DFT results

1. L10 PtHg (201): r2SCAN surface formation energy 0.8 J/m^2
2. Al1 Ge1 O6 Ta1 (110) (space group Pbcn): r2SCAN surface formation energy 1.4 J/m^2
3. lanthanum arsenate (310) (space group I4_1/amd): r2SCAN surface formation energy 0.7 J/m^2
4. intermetallic Ni2Rh3Pt3 (110) (space group Im-3m): r2SCAN surface formation energy 2.3 J/m^2
5. Al2Mo3N6 (space group P6322), (0001) surface: r2SCAN surface formation energy 2.7 J/m^2
6. TiVB3 (space group Cmcm), (131) surface: PBEsol surface formation energy 3.5 J/m^2
7. intermetallic LaPt3 (211) (space group Pm-3m): r2SCAN surface formation energy 1.2 J/m^2
8. molybdenum nickel boride (Mo3Ni20B6) (space group C2/m), (001) surface, spin-paired calculation: r2SCAN surface formation energy 2.4 J/m^2
9. hafnium palladium germanide (HfPdGe) (space group F-43m), (100) surface: r2SCAN (remark: may be polar) surface formation energy 2.0 J/m^2
10. intermetallic Nb3IrAl2 (20-21) (space group P6/mmm): r2SCAN surface formation energy 2.2 J/m^2
11. Bi1 La1 O2 Se1 (116) (space group I4_1/amd): r2SCAN surface formation energy 0.6 J/m^2
12. YB3O6 (space group C2/c), (100) surface: r2SCAN+rVV10 surface formation energy 0.5 J/m^2
13. La2MgGeO6 (space group R-3), (11-20) surface: r2SCAN surface formation energy 1.2 J/m^2
14. Cd8 Cu15 In1 S24 Si8 Te8 (010) (space group P1): r2SCAN surface formation energy 0.4 J/m^2
15. Hf4Ir2Pd2Sn2SbAs (space group C2), (010) surface: r2SCAN (remark: may be polar) surface formation energy 1.9 J/m^2
16. intermetallic Sr5NiPd2Zn2 (010) (space group Cmc2_1), spin-paired calculation: r2SCAN surface formation energy 0.4 J/m^2
17. Sb1 Sc1 Se4 Tl2 (01-12) (space group R-3m): r2SCAN+rVV10 surface formation energy 0.5 J/m^2
18. ruthenium niobium oxide (Ru3Nb5O16) (space group P1), (10-2) surface: r2SCAN surface formation energy 1.4 J/m^2
19. zirconium ruthenium beryllium silicide (ZrRuBeSi) (space group F-43m), (311) surface: PBEsol (remark: may be polar) surface formation energy 1.8 J/m^2
20. NaMgSbO4 (space group Pbcn), (110) surface: r2SCAN surface formation energy 0.8 J/m^2
21. barium niobium fluoride (Ba4Nb3F23) (space group Cc), (021) surface: r2SCAN (remark: perhaps lowered by a distortion) surface formation energy 0.4 J/m^2
22. NaBaB6Se (space group C2221), (100) surface: r2SCAN surface formation energy 0.2 J/m^2
23. trirutile zinc antimonate (110): r2SCAN surface formation energy 1.2 J/m^2
24. barium yttrium fluoride (Ba7YF17) (space group F-43m), (111) surface: r2SCAN surface formation energy 0.4 J/m^2